H₂_ads → 2 H_ads on Ir(111) (CO precoverage = 7.8 nm⁻²) (1.03 nm² cell) was studied in harmonic transition-state theory on RPBE//rev-vdW-DF2 (remark: DFT didn't follow the whole path), where its decadic logarithm of the forward rate coefficient in s⁻¹ at 200 °C equals 6.3, its decadic logarithm of the forward rate coefficient in s⁻¹ at 300 °C equals 7.2, its decadic logarithm of the forward rate coefficient in s⁻¹ at 400 °C equals 7.7, its log10 of the reverse rate constant in s⁻¹ at 300 °C, per site at unit coverages equals 7.2 and its log10 of the reactive sticking coefficient at 300 °C, neglecting site blocking by the layer equals -5.4.
the reaction Ru(chd)(CO)3* + O* → Ru(CO)3* + cyclo[CH(O)CH2CH2CHCHCH]* on Ru(10-11) (chd: 1,3-cyclohexadiene) was studied in harmonic transition-state theory on RPBE//rev-vdW-DF2 (remark: only an estimate, as no saddle converged), where its log10 of the forward rate constant in s⁻¹ at 200 °C, per site at unit coverages equals -9.9, its log10 of the forward rate constant in s⁻¹ at 300 °C, per site at unit coverages equals -5.9 and its log10 of the forward rate constant in s⁻¹ at 400 °C, per site at unit coverages equals -3.1.